DFT results

| Compound | Space group | Case | Method | Remark | Result |
|---|---|---|---|---|---|
| GaTlSSe | P6_3mc | (0001) biaxial strain, ε = +1.2% | PET-MAD-S 1.6+D3(BJ) (machine-learned potential) | - | ΔE vs. the undeformed cell 1.995 meV atom⁻¹; avg. in-plane stress (+ = tension) 0.997 GPa |
| Co2Al2Si | P-3m1 | +2% uniaxial strain along [0001] | MACE-MPA-0 (machine-learned potential) | - | ΔE vs. the undeformed cell 4.245 meV atom⁻¹; stress along the uniaxial loading direction (positive for tension) 5.101 GPa |
| HgTe | P3221 | -2% biaxial strain in the (11-20) plane | AM05 | - | ΔE vs. the undeformed cell 5.926 meV atom⁻¹; avg. in-plane stress (+ = tension) -1.727 GPa |
| A-gadolinium sesquioxide | - | +2.25% shear, axes [1-100] and [0001] | rigid-ion Morse (force field) | - | ΔE vs. the undeformed cell 1.364 meV atom⁻¹; shear stress 1.308 GPa |
| Al3GaPAs3 | Cm | (010) in-plane biaxial strain of -1.5%, no out-of-plane cell relaxation | PBEsol | - | ΔE vs. the undeformed cell 5.831 meV atom⁻¹; avg. in-plane stress (+ = tension) -2.895 GPa |
| RbY2InS4 | P-6m2 | +2% biaxial strain in the (11-20) plane, other dimensions held | optB88-vdW | - | ΔE vs. the undeformed cell 6.659 meV atom⁻¹; avg. in-plane stress (+ = tension) 2.040 GPa |
| Nb2CrCN2 | Immm | (010) biaxial strain, ε = -1.5% | HSE06 | doubtful | ΔE vs. the undeformed cell 10.42 meV atom⁻¹ |
| AlB4N5 | I-4m2 | -2.25% biaxial strain in the (001) plane | r2SCAN | - | ΔE vs. the undeformed cell 16.62 meV atom⁻¹; avg. in-plane stress (+ = tension) -18.34 GPa |